Calculated properties

PBEsol gives CdSbS2Br [C2/m] (remark: doubtful: it includes the strain energy of another functional's geometry) an E_form of -0.56 eV/atom.

MACE-MPA-0+D3(BJ) (machine-learned potential) gives ordered In0.5Ga0.5Se [P-3m1] a bulk elastic modulus of 34 GPa.

PBEsol gives SrCa3Mg8 [P3m1] an E_form of -0.11 eV/atom.

TPSS gives B substituting for C in Hf2CSn MAX phase [P63/mmc] (1 in 8) (remark: doubtful) an electronic DOS in a window of about ±0.4 eV centered on the Fermi energy of 0.317 states/eV per atom.

PBEsol gives VNbTa2O8 [C222] a computed energy gap of 0.00 eV.

r2SCAN gives the (11-20) surface of InAlAs2 [P3m1] (10.4 Å film) an electron affinity of 3.86 eV.

PBE gives Pb2SSe [R-3m] a unit cell dimension a of 4.318 angstrom and a c-axis lattice parameter of 21.16 angstrom.

PBEsol predicts that In4Al3GaN8 [Pm] (remark: doubtful: it includes the strain energy of another functional's geometry) has an excess enthalpy over a mechanical mixture of Pm InGaN2 and Pm InAlN2 of -3.193 meV/atom.